At the DFT-r2SCAN level, the (01-12) surface of YInO3 (space group R-3) shows a surface energy σ of 1.20 J/m².

At the DFT-r2SCAN level, ScNb$_3$C$_4$ (space group No. 65) shows an E$_{form}$ of -0.73 eV atom⁻¹.

According to r2SCAN with the gap of HSE06, with independent particles, Ba$_2$LaTaO$_6$ (space group No. 12) has a highest principal refractive index n$_{max}$ (λ → ∞) of 2.03 and a Wemple–DiDomenico oscillator energy of 9.3 eV.

At the DFT-r2SCAN level, ReAl$_{12}$ (space group No. 204) shows a calculated VBM–CBM gap of 0.00 eV.

According to DFT-HSE06, MgCd$_2$Te$_3$ (space group No. 44) has a calculated VBM–CBM gap of 2.12 eV.

According to DFT-r2SCAN, CaBe2Ge2-type NdIr$_2$Si$_2$ has an average volume per atom of 17.2 Å³/atom.

At the G0W0 with spin-orbit coupling level, MgAl2GeN4 (space group I-42m) shows a calculated VBM–CBM gap of 5.40 eV.

According to DFT-r2SCAN, Mg2Si2As3P (space group C2) has a phononic thermal conductivity κ$_{ph}$ parallel to the crystallographic a axis at 300 K from the BTE at the r2SCAN level of 18.01 W/(m K), a lattice thermal conductivity along the b axis at 300 K (BTE, r2SCAN) of 17.03 W/(m K), a κ$_L$ along c at 300 K (r2SCAN-BTE) of 17.70 W/(m K), a Λ$_{50}$ at 300 K (phonon BTE, r2SCAN) of 219.7 nm, an isotropic average of the lattice thermal conductivity tensor at 300 K without isotopic disorder (phonon Boltzmann equation, r2SCAN meta-GGA) of 17.84 W/(m K) and a Γ$_{4ph}$/Γ$_{total}$ of heat-carrying phonons at 300 K (r2SCAN, BTE) of 8.0 %.

According to DFT-r2SCAN, the (10-10) surface of Hf$_4$GaC$_3$ (space group No. 194) has a workfunction of 3.65 eV.

According to DFT-HSE06, Zn2BeO3 (space group Cmc21) (remark: or more) has a HSE06 minimum direct CB1–CB2 splitting near the CBM of 3 eV.

At the DFT-r2SCAN level, Ti3Tc2Sn (space group P4/mmm) shows a net magnetization of 0.00 μB/atom.

At the AMSET without the carriers' screening of phonons (r2SCAN's bands fitted to HSE06's, with spin-orbit coupling) level, AlSb (aluminum antimonide) shows a p-type Seebeck coefficient S (10¹⁹ cm⁻³, 600 K, AMSET) of 346 μV/K, a Fröhlich scattering rate for holes in the pristine material at 600 K of 21.4 per ps, a ratio of POP to total scattering rate for holes in the pristine crystal at T = 600 K of 81 % and a σ (p = 10¹⁹ cm⁻³, 600 K, AMSET) of 151 S/cm.

According to DFT-r2SCAN, TlAgCdTe$_3$ (space group No. 8) has an E$_{form}$ of -0.29 eV atom⁻¹.

At the DFT-r2SCAN level, the (10-12) surface of Sc3PtCu2 (space group P-3m1) shows a workfunction of 3.59 eV.

According to DFT-HSE06, Ba$_3$WO$_6$ (tribarium tungstate) (space group No. 225) has an E$_{form}$ of -2.63 eV atom⁻¹.

According to DFT-r2SCAN, the (111) surface of CuBe$_2$GaTe$_4$ (space group No. 121) (remark: may be polar) has a surface energy σ of 0.54 J/m².

At the r2SCAN+rVV10 level, Ag2HgSnSe2S2 (space group C2) shows a net magnetization of 0.00 μB/atom.

At the r2SCAN+U level, the (0001) surface of CsCu3O2 (space group P-3m1) (remark: may be polar) shows a surface energy σ of 0.73 J/m².

At the DFT-HSE06 level, LuSnSbO$_6$ (space group No. 149) shows a calculated direct gap E$_g$^dir of 4.81 eV.

At the DFT-r2SCAN level, the (310) surface of Rb$_4$BaF$_5$ (space group No. 87) shows a surface energy σ of 0.18 J/m².

At the r2SCAN+rVV10 level, the (312) surface of HgZn$_2$Te$_3$ (space group No. 44) shows a surface energy σ of 0.37 J/m².

According to r2SCAN, for the best-conducting or the mean polarisation, Ba$_2$TaO$_4$ (space group No. 139) has an energy ħω_pl of the lowest plasma resonance (highest-conductivity or mean polarisation) of 1.96 eV.

According to the bands' velocities (r2SCAN, with PBEsol's spin-orbit correction), Y$_2$W$_2$C$_3$ (space group No. 12) has a bare plasma frequency from the r2SCAN functional, after any correction for spin-orbit effects of 2.80 eV.

According to DFT-r2SCAN, tetragonal NdAg2Si2(103) (space group No. 139) has a surface energy σ of 1.19 J/m².